Simulation summary

compound & space group & functional & result \\
\hline
C$_{14}$H$_{15}$BrO & P2$_{1}$, #4 & r2SCAN+rVV10 shifted to the HSE06 gap & static refractive index n(0) 1.74; optical dielectric constant 3.04; optical constant n at 589 nm 1.78; long-wavelength birefringence 0.289; birefringence at 589 nm 0.331; V-number 27 \\
CuAuGa2Te4 & I-4 & r2SCAN+rVV10 shifted to the HSE06 gap & static refractive index n(0) 3.39; optical dielectric constant 11.5; optical constant n at 589 nm 4.34; long-wavelength birefringence 0.005; birefringence at 589 nm 0.146; direct optical absorption onset E$_{onset}$ at 1 μm⁻¹ 0.96 eV \\
TaMo2O6 & P42nm & r2SCAN+U shifted to the HSE06 gap & static refractive index n(0) 2.61; optical dielectric constant 6.82; optical constant n at 589 nm 2.03; long-wavelength birefringence 0.125; birefringence at 589 nm 0.754; direct optical absorption onset E$_{onset}$ at 1 μm⁻¹ 1.31 eV \\
Ba$_{2}$H$_{3}$Cl & P$\bar{3}$m1, #164 & r2SCAN shifted to the HSE06 gap & static refractive index n(0) 1.94; optical dielectric constant 3.77; optical constant n at 589 nm 2.01; long-wavelength birefringence 0.067; birefringence at 589 nm 0.086; V-number 17 \\
RbKNaBi & P6$_{3}$mc, #186 & r2SCAN+rVV10 shifted to the HSE06 gap & static refractive index n(0) 2.84; optical dielectric constant 8.05; optical constant n at 589 nm 3.44; long-wavelength birefringence 0.182; birefringence at 589 nm 0.166; direct optical absorption onset E$_{onset}$ at 1 μm⁻¹ 0.61 eV \\
MgIn$_{2}$Po$_{4}$ & I$\bar{4}$2m, #121 & r2SCAN+rVV10 shifted to the HSE06 gap & static refractive index n(0) 3.32; optical dielectric constant 11.0; optical constant n at 589 nm 4.05; long-wavelength birefringence 0.065; birefringence at 589 nm 0.371; direct optical absorption onset E$_{onset}$ at 1 μm⁻¹ 0.57 eV \\
Cs$_{2}$KCmI$_{6}$ & Fm$\bar{3}$m, #225 & r2SCAN+rVV10 shifted to the HSE06 gap & static refractive index n(0) 1.79; optical dielectric constant 3.19; optical constant n at 589 nm 1.83; V-number 26; direct optical absorption onset E$_{onset}$ at 1 μm⁻¹ 4.42 eV; computed absorption edge offset above E$_{g}$ 0.11 eV \\
Cs$_{2}$TlIrI$_{6}$ & Fm$\bar{3}$m, #225 & r2SCAN shifted to the HSE06 gap+SOC & static refractive index n(0) 2.47; optical dielectric constant 6.09; optical constant n at 589 nm 3.29; direct optical absorption onset E$_{onset}$ at 1 μm⁻¹ 1.91 eV; computed absorption edge offset above E$_{g}$ 0.13 eV; direct optical absorption onset E$_{onset}$ at 10 μm⁻¹ 2.22 eV \\
Sr2MgTeO6 & C2/m & r2SCAN shifted to the HSE06 gap & static refractive index n(0) 1.83; optical dielectric constant 3.36; optical constant n at 589 nm 1.86; long-wavelength birefringence 0.008; birefringence at 589 nm 0.008; V-number 52 \\
CsTbGeS4 & P21 & r2SCAN+rVV10 shifted to the HSE06 gap & static refractive index n(0) 2.19; optical dielectric constant 4.79; optical constant n at 589 nm 2.28; long-wavelength birefringence 0.088; birefringence at 589 nm 0.108; V-number 18 \\
Cs2AgCeCl6 & Fm-3m & r2SCAN+U shifted to the HSE06 gap & static refractive index n(0) 1.65; optical dielectric constant 2.71; optical constant n at 589 nm 1.66; V-number 55; direct optical absorption onset E$_{onset}$ at 1 μm⁻¹ 5.91 eV; computed absorption edge offset above E$_{g}$ 1.17 eV \\
C$_{6}$H$_{26}$N$_{4}$O$_{10}$S$_{2}$ & P$\bar{1}$, #2 & r2SCAN+rVV10 shifted to the HSE06 gap & static refractive index n(0) 1.55; optical dielectric constant 2.39; optical constant n at 589 nm 1.56; long-wavelength birefringence 0.014; birefringence at 589 nm 0.014; V-number 84 \\
Tl$_{3}$La$_{2}$TbS$_{6}$ & C2/m, #12 & r2SCAN+rVV10 shifted to the HSE06 gap & static refractive index n(0) 2.54; optical dielectric constant 6.46; optical constant n at 589 nm 2.72; long-wavelength birefringence 0.025; birefringence at 589 nm 0.033; direct optical absorption onset E$_{onset}$ at 1 μm⁻¹ 3.25 eV \\
FeC$_{4}$O$_{4}$·2H$_{2}$O & R$\bar{3}$, #148 & r2SCAN+U+rVV10 shifted to the HSE06 gap & static refractive index n(0) 1.72; optical dielectric constant 2.96; optical constant n at 589 nm 1.82; long-wavelength birefringence 0.010; birefringence at 589 nm 0.020; V-number 7.9 \\
Rb$_{2}$Y$_{2}$SnS$_{6}$ & C2/m, #12 & r2SCAN+rVV10 shifted to the HSE06 gap & static refractive index n(0) 2.20; optical dielectric constant 4.84; optical constant n at 589 nm 2.35; long-wavelength birefringence 0.155; birefringence at 589 nm 0.245; direct optical absorption onset E$_{onset}$ at 1 μm⁻¹ 2.72 eV \\
K$_{2}$Sr$_{3}$I$_{8}$ & C2/m, #12 & r2SCAN+rVV10 shifted to the HSE06 gap & static refractive index n(0) 1.77; optical dielectric constant 3.14; optical constant n at 589 nm 1.82; long-wavelength birefringence 0.003; birefringence at 589 nm 0.003; V-number 25 \\